First-principles data

Formula  Space group  Case  Functional  Theoretical lowest direct bandgap [eV]
Bi<sub>2</sub>GeSe<sub>4</sub>  R-3m, No. 166  freestanding sheet, 1 layer  HSE12  1.662